v2-sregTM gives PbSi3C6 in Cm (at 10 GPa) a density of states within about 0.2 eV of the Fermi energy of 0.164 states/eV per atom.

PBEsol gives orthorhombic CrHfPt4 in Pmmm, orthorhombic (remark: not the ground state) a bulk modulus B of 222 GPa.

PET-OMat-S (machine-learned potential) predicts that cubic IrLiPbZr in F-43m, cubic has a lowest Γ-point phonon frequency excluding acoustic modes (imaginary reported as negative) of 127.5 cm^-1, an average lattice thermal conductivity at 300 K of 4.961 W m-1 K-1 and a direction-averaged lattice contribution to the thermal conductivity at 300 K with every element isotopically pure of 5.012 W m-1 K-1.

HSE06 gives orthorhombic AgCa2In4Pt in Amm2, orthorhombic a density of states within about 0.4 eV of the Fermi energy of 0.304 states/eV per atom and a formation energy referenced to the Cmcm phases of CaPtIn2 and CaAgIn2 of 12.53 meV/atom.